Simulation summary

Task: estimate the r²SCAN result for Ni3Sb [I4/mmm].
Answer: mass density 9.82 g/cm³, E_coh 4.23 eV atom⁻¹ and Fermi-level density of states 0.36 per eV per atom

Q: What does r²SCAN give for HK2 [P-3m1]?
A: The net magnetic moment μ is 0.00 μ_B/atom.

Task: estimate the r2SCAN+rVV10 result for Be3SiSb2Te2 [P-4m2] (temperature: 300).
Answer: LTC in the direction of easiest heat flow at room temperature from the phonon Boltzmann equation at the r2SCAN level 65.23 W m-1 K-1, average lattice thermal conductivity κL at room temperature without isotope scattering (Boltzmann transport equation, r2SCAN) 79.52 W m-1 K-1, proportion of heat-carrying phonon scattering due to four-phonon interactions in an r2SCAN BTE calculation at room temperature 11.2 %, phonon mean free path at 50% cumulative lattice thermal conductivity at room temperature (BTE, r2SCAN) 171.8 nm, BTE-calculated LTC along the a axis at room temperature using r2SCAN 65.23 W m-1 K-1 and component of the lattice thermal conductivity tensor along b at room temperature (DFT-r2SCAN, BTE) 65.23 W m-1 K-1

Q: What does r2SCAN+U give for the (-111) surface of CaMn4O5 [P-1]?
A: The valence band maximum below the vacuum level is 3.91 eV.

Q: What does r²SCAN give for Ac2BeO4 [P21/c]?
A: The mass density is 9.10 g/cm³, the formation energy with respect to competing phases is 3 meV per atom and the E_coh is 6.59 eV atom⁻¹.

Task: estimate the r²SCAN result for N3Y2Zr [P-3m1].
Answer: mass density 6.33 g/cm³, formation energy with respect to competing phases 6 meV per atom, E_coh 6.69 eV atom⁻¹ and Fermi-level density of states 0.18 per eV per atom

Task: estimate the perturbation theory (r2SCAN) result for Al2InSb3 [Cc].
Answer: ε_inf specified in the AMSET settings 11.3

Q: What does PBEsol give for B2NbSc [Amm2]?
A: The shear modulus of elasticity is 156 GPa and the tensile modulus is 366 GPa.

Q: What does Kwant, on bands from HSE06 with spin-orbit coupling give for Bi2CsLiMg3Se [Aem2] (donors: 10, acceptors: 10, bias: 0.3)?
A: The tunnelling current density under 0.3 V reverse bias is 5.5 log₁₀ of A/cm², the zero-bias tunneling resistance is -5.2 log₁₀ of Ω cm² and the forward-bias peak tunneling current is 3.6 log₁₀ of A/cm².

Q: What does r2SCAN+rVV10 give for CdCsRbSnTe4 [P-42c]?
A: The bulk modulus B0 is 20 GPa.

Q: What does r²SCAN give for BaS4W [I41/a]?
A: The cell volume per atom is 28.9 Å^3/atom.

Q: What does r²SCAN give for a (100) slab of BO9P2Ta [I-4c2]?
A: The surface energy σ is 1.17 J/m^2.

Q: What does HSE06 give for Ta2Ru4ZnSn [I41/amd]?
A: The calculated bandgap energy is 0.26 eV.

Q: What does r2SCAN+rVV10 give for a (100) slab of F6NNbO2 [Cmmm]?
A: The valence band maximum below the vacuum level is 9.85 eV.

Task: estimate the HSE06, intrinsic part, bands filled at 300 K result for 1T-SiTe2 [P-3m1].
Answer: σSH (HSE06) 71 ħ/e S/cm and HSE06 intrinsic SHC for a spin current polarized along its flow direction 52 ħ/e S/cm

Q: What does r²SCAN give for La3Ni2S7 [I4/mmm]?
A: The net magnetic moment μ is 0.00 μ_B/atom.